Calculated properties

Q: What does r2SCAN give for Sc2NiGa3 [Cm, monoclinic]?
A: The scandium 3d density of states at the Fermi energy per eV per scandium atom is 0.73, the nickel 3d density of states at the Fermi energy per eV per nickel atom is 0.40, the gallium 4s density of states at the Fermi energy per eV per gallium atom is 0.023 and the gallium 4p density of states at the Fermi energy per eV per gallium atom is 0.26.

Q: What does r²SCAN+rVV10 give for C3H4N4 [P21/c, monoclinic]?
A: The conduction-band effective mass at 5° from [10−1] is 3.0 m_e, the electron m* (∥ b) is 5.0 m_e and the conduction-band effective mass at 17° from [101] is 9.8 m_e.

Task: estimate the r2SCAN result for V3Ru3Rh2 [Pmmm, orthorhombic].
Answer: average volume per atom 14 A^3/atom

Q: What does r²SCAN+rVV10 give for C20H28CoN4O12 [P-1]?
A: The electron effective mass me* (22° off the b-axis) is 11 m_e and the electron effective mass along a direction 13° from [001] is 45 m_e.

Task: estimate the r2SCAN result for LiErSn [P63mc, hexagonal] (remark: metallic, and in good metals electrons carry most of the heat).
Answer: K/G 1.24, speed of sound (longitudinal) 4.13 km s⁻¹, transverse sound velocity 2.57 km s⁻¹, average sound velocity 2.84 km s⁻¹, ΘD 299 K and κph,min 0.65 W/(m·K)

Q: What does r2SCAN give for TbTi2Ga4 [I4/mmm, tetragonal]?
A: The magnitude of e²qQ/h at the Ga site is 26.3 MHz and the Ga NQR frequency ν_NQR (highest line) is 13.5 MHz.

Q: What does HSE06 give for NaBe2GaF8 [C2/m, monoclinic]?
A: The calculated Eg is 8.1 eV.

Task: estimate the r²SCAN+rVV10 result for Na3Sr2YbBi3 [Amm2].
Answer: Im ε_inter at ħω = 3 eV 18 and Im ε_inter at ħω = 5 eV 5.3

Q: What does r2SCAN give for CsYBeF6 [P21/m, monoclinic]?
A: The closest Be–F contact distance is 1.55 Å, the closest Y–F contact distance is 2.26 Å and the closest Cs–F contact distance is 2.96 Å.

Task: estimate the r2SCAN result for Y2TaPd9 [P4/mmm, tetragonal].
Answer: reflectivity (450 nm) 54 %, reflectivity (550 nm) 58 %, reflectivity (633 nm) 60 % and reflectivity (650 nm) 60 %

Q: What does r2SCAN give for HfPd3Pt4 [Immm]?
A: The density of states at the Fermi energy including spin-orbit interaction is 0.66 per eV per atom.

Q: What does r²SCAN+rVV10 give for ordered RbI0.2Br0.8 [Immm, orthorhombic]?
A: The hole eff. mass (a direction) is 1.1 m_e and the hole effective mass along [010] is 10 m_e.